First-principles data

* Li₆SbBi (space group #166): PET-OMAD-S+D3(BJ) (machine-learned potential) energy of formation -0.7 eV per atom
* scandium niobate (ScNbO₄) (space group #115): MS2 volume 11 Å³ per atom